Calculated properties

* gas-phase insertion Ti(CH3)2Cp2 + SiCl2 → Ti(SiCl2CH3)(CH3)Cp2: ωB97M-V//ωB97X-D3(BJ) ratio of the Eckart tunneling-corrected to the uncorrected rate constant for the highest TS at 100 °C 1, ratio of the Eckart tunneling-corrected to the uncorrected rate constant for the highest TS at 200 °C 1, ratio of the Eckart tunneling-corrected to the uncorrected rate constant for the highest TS at 300 °C 1, ratio of the Eckart tunneling-corrected to the uncorrected rate constant for the highest TS at 400 °C 1